Computed values

orthorhombic LiMgGeO5B (No. 55) was studied in r2SCAN+rVV10, where its average volume per atom equals 8.8 Å^3/atom.